Simulation summary

Task: estimate the one-shot HSE06 on r2SCAN+rVV10 orbitals and geometries result for a substrate-free Hf₀.₅Zr₀.₅O₂ film with a thickness of 8 cation layers, cut parallel to the (110) plane of the polar Pca21 crystal (polar along c, Hf and Zr ordered in alternate layers, after adsorption of 4 H₂O on each face of the 37 Å² cell) (remark: the same calculation in r2SCAN+rVV10 missed its lab check).
Answer: γ_surf (mean of both faces, relative to the crystal and free H2O at 0 K) -0.49 J/m2 and integral adsorption energy per H₂O, starting from the uncovered film (negative for exothermic uptake) -1.199 eV

Task: estimate the PBEsol result for the (335) facet of cobalt disilicide (CoSi₂) (fluorite structure, unreconstructed, stoichiometric, vicinal to (111), terraces terminated by a complete Si-Co-Si trilayer, second most stable edge termination in PBEsol at mid-range chemical potentials, lowest-coordinated atom 5-fold Si) (remark: not checked against measurements).
Answer: γ_surf 2.12 J/m2

Q: What does one-shot HSE06 on r2SCAN+rVV10 orbitals and geometries give for a free-standing (101) film of 4 cation layers cut from anatase (I41/amd) TiO2 (2×1 cell, with 1 × (O replaced by 2 F) on each face per 39 Å² cell) (remark: not checked against measurements)?
A: The γ_surf (mean of both faces, relative to the crystal and free HF and H2O at 0 K) is 0.03 J/m2, the total-energy change per oxygen atom of the bare film replaced by 2 F, with uptake of HF and release of H₂O (exothermic if negative) is -1.326 eV and the change in ionization potential relative to the bare film (from the bulk VBM, averaged over both surfaces) is 1.04 eV.

Q: What does PBEsol on r2SCAN+rVV10 geometries give for a free-standing (001) slab of monoclinic (P21/c) HfO₂ with 4 cation layers (clean slab) (remark: not checked against measurements)?
A: The γ_surf (mean of both faces) is 1.68 J/m2, the energy with respect to the bulk monoclinic (P21/c) phase is 689.4 meV per cation and the abs. face-to-face vacuum-level offset is 0.00 eV.

Task: estimate the one-shot HSE06 on r2SCAN+rVV10 orbitals and geometries result for a free-standing (100) slab of monoclinic (P21/c) ZrO₂ with 6 cation layers (both in-plane lattice parameters strained by +1.5%, bare faces) (remark: not checked against measurements).
Answer: γ_surf (mean of both faces, relative to the equally strained crystal) 1.57 J/m2, energy difference ΔE relative to the undeformed monoclinic (P21/c) bulk crystal 489.0 meV per cation and ΔE_bulk of the parent crystal at the same strain vs. the strain-free m-phase (P21/c) 22.0 meV per cation

Q: What does optB88-vdW//rev-vdW-DF2 give for the (210) facet of platinum dialuminide (PtAl₂) (Fm-3m) (outer planes as cut: Al2/Pt/Al2/Pt at depths of 0.0/0.7/1.3/2.0 Å) (remark: not checked against measurements)?
A: The γ_surf (at mid-range chemical potentials) is 1.56 J/m2.

Q: What does PBEsol on r2SCAN+rVV10 geometries give for a free-standing (110) film of 8 cation layers cut from zinc blende (F-43m) ZnO (4.5 x 4.5 x 4.5 Å reference cell for hkl, uncovered surfaces) (remark: not checked against measurements)?
A: The γ_surf (mean of both faces) is 1.04 J/m2, the energy referenced to the bulk hexagonal wurtzite (P63mc) crystal is 250.1 meV per cation, the energy of the crystal that it was cut from relative to the bulk wurtzite (P63mc) phase is 13.9 meV per cation and the abs. face-to-face vacuum-level offset is 0.00 eV.

Q: What does PBEsol on r2SCAN+rVV10 geometries give for a β-Ga₂O₃(001) slab in vacuum (6 cation layers, bulk space group C2/m) (indexed using lattice parameters 12.2, 3.0 and 5.8 Å, 2×1 simulation cell, 2 NH₃ per 37 Å² added to each of the two surfaces) (remark: not checked against measurements)?
A: The γ_surf (mean of both faces, relative to the crystal and free NH3 at 0 K) is 0.03 J/m2, the energy relative to the bulk β (C2/m) phase and free NH3 at 0 K is 5.9 meV per cation and the integral adsorption energy per NH₃, starting from the uncovered film (negative for exothermic uptake) is -1.613 eV.

Q: What does rev-vdW-DF2 give for the (101) surface of NbAl3 (I4/mmm) (outer planes as cut: Al/Al/Nb/Al at depths of 0.0/0.9/1.8/2.6 Å, axes: 3.8 × 3.8 × 8.6 Å) (remark: not checked against measurements)?
A: The γ_surf (at mid-range chemical potentials) is 2.00 J/m2, the γ_surf (Al-poor limit) is 2.11 J/m2 and the γ_surf (Al-rich limit) is 1.89 J/m2.

Q: What does r2SCAN+rVV10//rev-vdW-DF2 give for the (10-12) surface of WAl5 (P6322) (outer planes as cut: Al2/Al2/Al2/AlW at depths of 0.0/0.5/1.0/1.5 Å) (remark: not checked against measurements)?
A: The γ_surf (at mid-range chemical potentials) is 1.94 J/m2.

Q: What does rev-vdW-DF2 give for the (101) facet of titanium monosilicide (TiSi) (Pnma) (outer planes as cut: Si/Si/TiSi/Ti at depths of 0.0/0.8/1.2/2.2 Å, axes: 6.5 × 3.6 × 5.0 Å) (remark: not checked against measurements)?
A: The γ_surf (at mid-range chemical potentials) is 2.27 J/m2, the γ_surf (Si-poor limit) is 2.39 J/m2 and the γ_surf (Si-rich limit) is 2.15 J/m2.

Task: estimate the r2SCAN+rVV10//rev-vdW-DF2 result for the (111) surface of Ni2Si (Pnma) (outer planes as cut: Si/Si/Ni2/Si at depths of 0.0/0.2/0.4/0.6 Å, axes: 5.0 × 3.7 × 7.0 Å) (remark: not checked against measurements).
Answer: γ_surf (at mid-range chemical potentials) 2.43 J/m2

Q: What does optB88-vdW//rev-vdW-DF2 give for the (211) facet of vanadium trialuminide (VAl₃) (I4/mmm) (outer planes as cut: Al/Al/Al/V at depths of 0.0/0.4/0.8/1.2 Å, axes: 3.8 × 3.8 × 8.3 Å) (remark: not checked against measurements)?
A: The γ_surf (at mid-range chemical potentials) is 1.67 J/m2.